DFT results

Formula & Symmetry & System & Method & Remark & Formation energy [eV] \\
\hline
Rb2Ag2ZrSe2Te2 & C2, No. 5 & neutral vacancy on the selenium sublattice (V_{Se}), 36-atom host supercell, chemical potentials taken from the elemental phases & HSE06 hybrid DFT & - & 3.46 \\
Cs2ScCoBr6 & P-3m1, No. 164 & neutral vacancy on the bromine sublattice (V_{Br}), 30-atom host supercell, chemical potentials taken from the elemental phases & SevenNet-0 (machine-learned potential) & - & 2.74 \\
AuAsTe & Pca21, No. 29 & neutral vacancy on the tellurium sublattice (V_{Te}), 24-atom host supercell, chemical potentials taken from the elemental phases & r2SCAN+D3(BJ) & - & 2.43 \\
ordered Hf0.6Ti0.4N & I4/mmm, No. 139 & neutral vacancy on the hafnium sublattice (V_{Hf}) (site 2 of 2), 50-atom host supercell, chemical potentials taken from the elemental phases & DFT (PBEsol) & - & 2.70 \\
V13Cr3 & Amm2 & neutral H interstitial, 32-atom cell, Cr-rich & r2SCAN meta-GGA & - & -0.46 \\
V3Cr5 & Cmmm, No. 65 & neutral vacancy on the chromium sublattice (v_{Cr}) (site 3 of 3), 32-atom supercell, V-rich conditions & SevenNet-0 (machine-learned potential) & - & 1.44 \\
InSb5Te9 & P3m1, No. 156 & neutral vacancy on the tellurium sublattice (V_{Te}) (site 5 of 9), 45-atom host supercell, chemical potentials taken from the elemental phases & DFT-LDA & - & 1.53 \\
Y5Ge3 & Fmmm, No. 69 & neutral carbon in an interstitial position (C_{i}), 32-atom supercell, Y-rich conditions & DFT-LDA & doubtful: it includes the strain energy of another functional's geometry & 0.25 \\
ordered Hf0.25Ti0.75O2 & Cm, No. 8 & neutral vacancy on the titanium sublattice (V_{Ti}) (site 2 of 3), 36-atom host supercell, chemical potentials taken from the elemental phases & SevenNet-l3i5 (machine-learned potential) & - & 14.54 \\
BaPt4Pd8 & C2/m, No. 12 & neutral platinum self-interstitial (Pt_{i}), 26-atom host supercell, chemical potentials taken from the elemental phases & DFT (PBEsol) & - & 2.04 \\
Ni2CuAl4 & R3m, No. 160 & neutral copper-on-nickel antisite (Cu_{Ni}) (next to 3 Al, 3 Cu and 6 Ni), 28-atom host supercell, chemical potentials taken from the elemental phases & DFT (PBEsol) & - & 0.18 \\
ordered Sc0.5In0.5N & C2/c, No. 15 & neutral scandium-on-indium antisite (Sc_{In}), 32-atom host supercell, chemical potentials taken from the elemental phases & MACE-MPA-0 (machine-learned potential) & - & -4.57 \\
Zr3IrN & Cmcm & neutral N vacancy, 30-atom cell, from the pure elements & r2SCAN meta-GGA & - & 4.30 \\
VMn2Zn & P4/mmm, No. 123 & neutral vanadium-on-zinc antisite, 32-atom host supercell, chemical potentials taken from the elemental phases & r2SCAN meta-GGA & doubtful & -0.05 \\
Sr3GeO5 & P-43m & neutral Sr vacancy, 36-atom cell, from the pure elements & DFT (PBEsol) & - & 7.64 \\
ordered In0.875Ga0.125As0.625Sb0.375 & Pm, No. 6 & neutral vacancy on the arsenic sublattice (V_{As}) (site 5 of 5), 32-atom host supercell, chemical potentials taken from the elemental phases & HSE06 hybrid DFT & doubtful: it includes the strain energy of another functional's geometry & 2.78 \\